Computed values

r2SCAN+rVV10 predicts that the (0001) surface of GeAs4Te7 [P-3m1] (ending in Te over As, Te and Ge, from the bulk band edges) has an ionisation energy of 4.7 eV.